| Compound | Case | Theory | Remark | Energy relative to the wurtzite-type (B4) structure [meV per formula unit] |
|---|---|---|---|---|
| cubic rocksalt (B1) GaN doped with zirconium on 6.25% of the cation sites, charge-balanced by vacancies on 2.08% of the cation sites | stress-free, Ga44Zr3N48 SQS supercell, one configuration | r²SCAN | the same calculation in r2SCAN+rVV10 missed its lab check | 772.8 |